Calculated properties

Crystal & System & Method & Remark & Segregation energy from the same sort of site in bulk RuAl (negative if bound) (most stable site) [eV] \\
\hline
tungsten on the Al sublattice at the Σ3 (112)[1$\bar{1}$0] symmetric tilt grain boundary in RuAl with the CsCl structure & number of solute atoms per unit GB area = 1.15 nm⁻² & PBEsol & not checked against measurements & -0.37 \\